Calculated properties

In-Ga-Zn oxide (amorphous, 3:2:1 metal atomic ratio), 12 O atoms (those within 4 Å of the defect) at an O vacancy (charge 0; the missing O was bonded to 3 In and 1 Ga; nearest metals In at 1.9 Å, In at 2.1 Å, In at 2.4 Å, Ga at 2.4 Å and Ga at 3.7 Å) by DFT-r2SCAN (remark: not checked against measurements; a learned potential made the glass; it may ionize in a larger cell) => mean O 1s ΔBE (initial state, same atoms, defective minus defect-free) -0.10 eV
interstitial H near the interface of amorphous SiO2 on β-Ga2O3(010), 0.0 Å into the β-Ga2O3 from interface 2, bonded to 1 O at charge +1, bonded to 1 Ga at charge -1 by DFT-HSE06 (remark: one site in one model; one charge is only metastable; the H stays a proton, with its electrons on the stack's own atoms; this method missed its lab check; includes rebonding) => configuration-coordinate difference ΔQ between the 0 and -1 charge states 5.6 amu^½ Å
hydroxylated (0001) surface of hexagonal La2O3 with 10.0 OH groups per nm², Zr atom (in C4H13N2OZr; bonded to 2 N and O, and to 3 O of the surface) of the adsorbed product of the step O-Zr(NMe2)3* + H2O → O-Zr(NMe2)2(OH)* + HNMe2 (earlier: Zr(NMe2)4 binds at O-H and loses NMe2 as HNMe2), at a coverage of 0.83/nm² by r2SCAN+rVV10 (remark: one of several forms of this termination; the surface is metastable, as it has a lower form; the product may have lower forms) => smallest bond length d(Zr–N) 2.10 Å, max. Zr-N bond distance 2.19 Å, zirconium–oxygen bond length 2.11 Å, shortest Zr(adsorbate)–O(surface) bond length 1.99 Å, Zr-O bond length to surface (max) 2.39 Å, height relative to the topmost heavy atom of the surface before adsorption 1.2 Å
diffusion of the pair of substitutional C and a vacancy on N sites along the Σ5 (310)[001] symmetric tilt grain boundary in rock-salt TiN by RPBE (remark: not checked against measurements) => ΔE_seg (reference: same defect in bulk TiN, negative = segregation favored) -0.38 eV
hydroxylated (-111) surface of monoclinic ZrO2 with 4.5 bridging OH groups per nm², C atom (bonded to 3 H and C) of intact adsorbed BuSH, at a coverage of 0.75/nm² by r2SCAN ΔSCF on r2SCAN+rVV10 geometries (remark: not checked against measurements; at best metastable, as a reacted form is lower; a bond of the surface opens) => core-level C 1s binding-energy shift (relative to C bonded to 3 H and C in gaseous BuSH) -1.12 eV, initial-state part of the C 1s shift (relative to C bonded to 3 H and C in gaseous BuSH) -0.05 eV, final-state (screening) part of the C 1s shift (relative to C bonded to 3 H and C in gaseous BuSH) -1.07 eV
tantalum(III) nitride in P-62m, no. 189, Ga diffusion by exchange with a vacancy, Ta-site substitutional–vacancy pair, vacancy also on the Ta site by optB86b-vdW on r2SCAN geometries (remark: not checked against measurements; activation energies built on it missed their lab check) => migration barrier within the (001) plane 4.37 eV, upper bound on the barrier to 3D long-range migration, Em 5.23 eV, highest saddle-point energy for solute jumps, relative to the most stable solute–vacancy pair 3.93 eV
In-Ga-Zn oxide (amorphous, 3:1:1 metal atomic ratio), Zn atom (bonded to 4 O; 3.11 Å from the defect) at interstitial H (charge -1; as a hydroxyl; nearest metals Ga at 2.4 Å, In at 2.5 Å, In at 2.6 Å, Ga at 2.9 Å and In at 3.1 Å) by DFT-r2SCAN (remark: such values missed their lab check; a learned potential made the glass; it may ionize in a larger cell; metals trap two of the electrons, and in HSE06 such forms are almost never as stable as charge +1; includes a lasting rearrangement of the glass) => ⁶⁷Zn quadrupole coupling C_Q (eQV_zz/h) 19.2 MHz, asymmetry parameter of the nuclear quadrupole interaction 0.75
ZnTe in F-43m, F on Te's site, charge +1, F relaxed off the site, no free-carrier scattering by HSE06 (partly with r2SCAN force constants) + T-matrix and Boltzmann transport (remark: the same calculation in r2SCAN missed its lab check on dopants that give free carriers; the defect's scattering is probably a little low) => κL at 300 K with 1 × 10¹⁷ defects/cm³ 17.9 W/(m K), κ_lat(300 K) at a defect concentration of 1×10¹⁸ cm⁻³ 17.4 W/(m K), κ_lat(300 K) at a defect concentration of 1×10¹⁹ cm⁻³ 14.1 W/(m K), lattice thermal conductivity κL (300 K, 1e20 defects/cm³) 6.80 W/(m K), κ_lat(300 K) at a defect concentration of 1×10²¹ cm⁻³ 2.24 W/(m K)
amorphous In-Ga-Zn oxide (In:Ga:Zn = 2:1:1), H atom (neighbours Ga at 1.60 Å (which has 3 O), In at 2.10 Å (4 O); nearest O at 2.60 and 2.60 Å) at an O vacancy holding one H (charge -1; as H on metal; the missing O was bonded to 2 In and 1 Ga; nearest metals In at 2.0 Å, In at 2.1 Å, Ga at 2.1 Å, Zn at 2.7 Å and Zn at 3.2 Å) by DFT-r2SCAN (remark: such values missed their lab check, which had only other elements; a learned potential made the glass; it may ionize in a larger cell; metals trap two of the electrons, and in HSE06 such forms are almost never as stable as charge +1) => ²H quadrupole coupling constant C_Q 0.081 MHz, asymmetry parameter of the nuclear quadrupole interaction 0.10
gas-phase protonolysis TS for WOCl4 + CH3CH2OH → WO(CH3CH2O)Cl3 + HCl, singlet reaction channel by ωB97X-D3(BJ) => absolute value of the imaginary frequency 873 1/cm, q_Hirshfeld (first reactant fragment) -0.13 e
SiF3N(CH3)2* → N(CH3)2* + SiF3* on Si/Ti-terminated Ti5Si3(0001) by RPBE//rev-vdW-DF2 (remark: the program warned about an electronic state) => barrier height from the adsorbed reactant to the transition state 0.52 eV, ETS relative to the gas-phase reactant -0.16 eV
monolayer GaSe-type InS on a polar monolayer of α-In2Se3-type In2S3, 1×1 on 1×1 cells, the polar layer strained to fit, the polar layer's dipole away from GaSe-type InS, which lies on its sixfold side by r2SCAN+rVV10 (remark: not checked against measurements) => valence band edge vs. the vacuum level above the top surface (at 0.29 of the way along Γ→K) -6.563 eV, layer-projected weight of the valence band maximum (VBM) on layer 1 from the bottom 11 %, layer-projected weight of the valence band maximum (VBM) on layer 2 from the bottom 89 %, EC(Γ) − E_vac,top -5.672 eV, CBM weight on layer 1 from the bottom 95 %, CBM weight on layer 2 from the bottom 5 %
α-cristobalite SiO2(101) with 2.4 OSiMe3 and 2.4 OH per nm², one impact of a neutral 25 eV Ar atom, normal incidence, aimed 0.1 Å from the highest Si atom, on a line passing 0.87 Å from H 2.2 Å above the top and 1.28 Å from C 1.2 Å above the top, slab at 0 K, depth measured below the host's highest atom, negative above it by r2SCAN molecular dynamics (remark: one trajectory, not a mean) => projectile–nearest-atom separation at 1.2 fs 2.98 Å, projectile–nearest-atom separation at 7.1 fs 2.37 Å, projectile–nearest-atom separation at 13 fs 1.83 Å, projectile–nearest-atom separation at 19 fs 1.52 Å, projectile–nearest-atom separation at 26 fs 2.08 Å, projectile–nearest-atom separation at 33.1 fs 1.93 Å
polar orthorhombic Hf0.5Zr0.5O2(111) thin film (space group Pca2_1) with platinum (111) top and bottom electrodes shorted together, 6 cation planes thick, ordered alloy, fcc Pt strained to fit the film, abrupt single-domain model, polarization counted from cubic fluorite, with Al in place of all the outermost cations and 1/2 O removed for each outermost cation at its top interface, at the top electrode by r2SCAN+rVV10 (remark: this method missed its lab check; an electrode reconstructed; includes any change in the interface's bonding) => electron barrier change ΔΦn upon polarization switching (away from the electrode minus toward it) -0.49 eV, λ_eff -0.066 Å
IGZO in R3m, no. 160, Ag substitutional on Zn, ordered host, 1×10²⁰ defects per cm³ in charge state +1, excluding free-carrier scattering by PBEsol (partly with r2SCAN force constants) + T-matrix and Boltzmann transport (remark: the same calculation in r2SCAN missed its lab check on dopants that give free carriers; the defect's scattering is probably a little low; the real, disordered material conducts heat much less well) => κL (⊥ c, 300 K) 19.2 W/(m K), κL ∥ c at 300 K 14.4 W/(m K)
product complex of the gas-phase silylation Ir(EtCp)(CO)2 + SiH4 → Ir(SiH3)(CO)2 + EtCpH, singlet; EtCpH: 1-ethylcyclopentadiene by PBE0-D3(BJ)//ωB97X-D3(BJ) (remark: not checked against measurements) => H(298 K) − ΣH(free reactants, 298 K) -37.6 kJ/mol
fcc metallic silver, vacancy-mediated Mo diffusion on the Ag sublattice, path: the lowest for long-range travel by RPBE (remark: a rival form or path lies close; the same calculation in PBEsol missed its lab check) => lowest eigenvalue of the saddle-point elastic dipole tensor relative to the orientation-averaged ground state (positive for lattice expansion) -1.5 eV, middle eigenvalue of ΔP = P_saddle − ⟨P_ground state⟩, with ⟨ ⟩ the average over orientations (positive for lattice expansion) 0.9 eV, maximum eigenvalue of the elastic dipole difference P_saddle − ⟨Pgs⟩, with ⟨ ⟩ the average over orientations (positive = expansive) 4.9 eV
In-Ga-Zn oxide (amorphous, 1:1:2 metal atomic ratio), Zn atom (bonded to 4 O; to 5 O without the defect; 2.18 Å from the defect) at an O vacancy with one H 3.1 Å away (charge -1; as H on metal; the missing O was bonded to 1 In, 1 Ga and 2 Zn; the metals nearest to the vacant site are In at 1.7 Å, In at 2.1 Å, Zn at 2.2 Å, Ga at 2.7 Å and Zn at 3.2 Å) by DFT-r2SCAN (remark: not checked against measurements; a learned potential made the glass; metals trap two of the electrons, and in HSE06 such forms are almost never as stable as charge +1; includes a lasting rearrangement of the glass; without the cell's charged background, about 0.2 eV higher per unit of positive charge; with the core hole its sign may differ) => Zn 1s BE shift (initial state only) vs. mean Zn BE of the defect-free film 0.33 eV, defect-induced initial-state shift in the Zn 1s binding energy of the same atom 0.57 eV
In-Ga-Zn oxide (amorphous, 1:3:6 metal atomic ratio), O atom (bonded to 1 In and 3 Zn; 3.69 Å from the defect) at an O vacancy holding two H (charge 0; as two H on metals; the missing O was bonded to 1 Ga and 3 Zn; nearest metals Ga at 1.6 Å, Zn at 2.1 Å, Zn at 2.2 Å, Zn at 2.7 Å and Zn at 3.4 Å) by DFT-r2SCAN (remark: not checked against measurements; a learned potential made the glass; with the core hole its sign may differ) => O 1s BE shift (initial state only) vs. mean O BE of the defect-free film -0.30 eV, defect-induced initial-state shift in the O 1s binding energy of the same atom -0.04 eV
nickel monoaluminide in Pm-3m, no. 221, rhodium atoms randomly occupying nickel lattice sites, concentration 6% on the nickel sublattice, 2.8 per 100 sites overall, frozen ions, orientationally averaged by LDA + Kubo-Greenwood on PBEsol geometries => residual resistivity ρ0 6.1 uOhm cm, ρ_res/c (c = defect concentration) 2.2 μΩ cm per % of sites
gas-phase metathesis CpNi(C₃H₅) + BCl3 → CpNiCl + BCl2CH2CHCH2 by ωB97X-D3(BJ) => distance between the newly bonded Ni and Cl atoms in the first product 2.10 Å, Mayer bond order of the new Ni-Cl bond in the first product 1.02, charge on Ni in the first product from Hirshfeld population analysis 0.26 e, B-C distance (new bond, second product) 1.57 Å, Mayer bond order between the newly bonded B and C atoms in the second product 1.14, B Hirshfeld charge (product 2) 0.18 e
cubic diamond (carbon), defect pair of Al at a substitutional site and N at a substitutional site, charge +1, spin 1/2, about Cs symmetry, nucleus: C with 4 C at 1.53 to 1.54 Å, 2.37 Å from the atom with the most spin, mean of 2 alike by DFT-HSE06 (remark: probably depends on the cell's size) => isotropic HFCC for ¹³C 7.42 MHz, ¹³C anisotropic hyperfine parameter b (A∥ = a + 2b) 4.07 MHz, spin density integrated over the atom's Voronoi cell 0.026 electrons, s contribution to the site's PAW-sphere spin magnetisation 0.002 electrons, atomic p spin population ρp (PAW sphere) 0.019 electrons
In-Ga-Zn oxide (amorphous, 2:1:3 metal atomic ratio), Zn atom (bonded to 4 O; to 5 O without the defect; 2.56 Å from the defect) at an O vacancy with one H 2.2 Å away (charge -1; as H on metal; the missing O was bonded to 1 Ga and 2 Zn; the metals nearest to the vacant site are In at 1.6 Å, In at 1.8 Å, Ga at 2.5 Å, Zn at 2.6 Å and Zn at 3.2 Å) by DFT-r2SCAN (remark: not checked against measurements; a learned potential made the glass; the structure isn't a minimum in HSE06; metals trap two of the electrons, and in HSE06 such forms are almost never as stable as charge +1; includes a lasting rearrangement of the glass; without the cell's charged background, about 0.2 eV higher per unit of positive charge; with the core hole its sign may differ) => Zn 1s BE shift (initial state only) vs. mean Zn BE of the defect-free film 0.17 eV, defect-induced initial-state shift in the Zn 1s binding energy of the same atom 0.28 eV
β-Si3N4(0001) with 6.0 NH2 and 6.0 NH per nm², etch step (*N)2(*NH)SiF + HF(g) + H2O(g) → (*N)(*NH)SiF2 + *NH + H2O(g) (HF breaking the Si-N back bond (to *N), with H2O as the proton's relay), 1.50 nm² cell by ωB97M-V//r2SCAN+rVV10 with a CCSD(T) cluster correction (remark: r2SCAN+rVV10 missed its lab check on barriers; a barrierless path may exist; a higher saddle may lie on the way; the saddle covers only a later part of the step) => activation energy from the adsorbed state 1.33 eV, ETS relative to the separated reactants 0.15 eV
adsorbate-free anatase TiO2(001), etch step HCl(g) → Cl (on 1 Ti) + H (on 1 O), with the surface's Ti-O parted (HCl splitting its H-Cl bond, starting over Ti and O), simulation cell with a 1.28 nm² cross-section parallel to the surface by r2SCAN+rVV10 (remark: the surface is metastable, as it has a lower form) => ZPE correction to the reaction energy (separated reactants → product) 0.13 eV
(2×1)-reconstructed silicon (100) surface with one fluorine atom bonded to each dimer atom, one impact of a neutral 5 eV F atom, polar angle 0°, aim 0.1 Å from highest Si, trajectory clearing F at 1.5 Å above the top by 0.59 Å and Si at the top by 0.10 Å, T_slab = 0 K, depth origin at the host's highest atom, positive downward by r2SCAN molecular dynamics (remark: the total energy wasn't well conserved; one trajectory, not a mean) => kinetic energy of the projectile at t = 80.2 fs 1.59 eV, kinetic energy of the projectile at t = 101.6 fs 0.50 eV, kinetic energy of the projectile at t = 169.9 fs 0.40 eV, kinetic energy of the projectile at t = 264 fs 0.46 eV, kinetic energy of the projectile at t = 276.6 fs 0.12 eV, kinetic energy of the projectile at t = 349.1 fs 1.32 eV
Ir(CF3C(O)CC(CF3)O)(CO)2 adsorbed on Ir(100) by RPBE//rev-vdW-DF2 (remark: the same calculation in rev-vdW-DF2 missed its lab check) => formation energy with Ir(s), CH4(g), H2O(g), HF(g) and H2(g) as reference species 14.83 eV
wurtzite GaN in P63mc, As on N's site next to F on N's site, charge +1, spin 1/2, about C1 symmetry, nucleus: N with 4 Ga at 1.92 to 1.96 Å, 3.37 Å from the atom with the most spin, mean of 2 alike by r2SCAN on HSE06 geometries (remark: this charge is never the stable one; the sign means little, as η is near 1) => ¹⁴N nuclear quadrupole coupling constant -0.34 MHz
the gas-phase ligand exchange WO2Cl2 + GeH4 → WH(O)2Cl + GeH3Cl by ωB97M-V//ωB97X-D3(BJ) => Eckart tunnelling correction κ for the highest-energy TS at 100 °C 1, Eckart tunnelling correction κ for the highest-energy TS at 200 °C 1, Eckart tunnelling correction κ for the highest-energy TS at 300 °C 1, Eckart tunnelling correction κ for the highest-energy TS at 400 °C 1
Rh at the (10-12)[1-210] symmetric tilt grain boundary in hcp Ru, substituting for Ru 2.9 Å from the boundary plane, one solute atom per 0.69 nm² by DFT-r2SCAN (remark: this method missed its lab check) => segregation energy relative to a substitutional site in bulk Ru (negative = favorable segregation) 0.02 eV
dangling bond on an As atom bonded to two Ga and one As, near the interface of Al2O3 deposited on the As-terminated GaAs(001) surface, 1.2 Å into the GaAs from interface 1, the upper As-terminated (001) face of GaAs against Al2O3, total charge 0, reaction: among the atoms of As• + HCl, a step that breaks Cl-H and forms As-H by DFT-r2SCAN (remark: one path at one site in one model; a more direct path may be much lower; only H's modes are counted; not checked against measurements) => change in forward barrier height due to zero-point energy, for hydrogen -0.017 eV, ΔZPE of the forward barrier for D -0.012 eV, zero-point shift of the backward barrier, protium -0.017 eV, zero-point contribution to the barrier of the back reaction with deuterium -0.012 eV, zero-point energy correction to the reaction energy, with hydrogen 0.000 eV, difference in zero-point energy between products and reactants, with deuterium 0.000 eV
dissociation of adsorbed Si2H6 into adsorbed SiH3SiH2 and adsorbed H on the Si-terminated (011) surface of PtSi (b < a < c setting) precovered with 15.8 Si per nm², 1.58 nm² of surface per periodic cell by harmonic transition-state theory on RPBE//rev-vdW-DF2 (remark: the surface itself rearranges; the layer rearranges into a lower form than its reference; an adsorbed state may be short-lived; the search may have missed a lower arrangement of the layer) => log10(k_rev/s⁻¹) at 300 °C, per site at unit coverages -2.9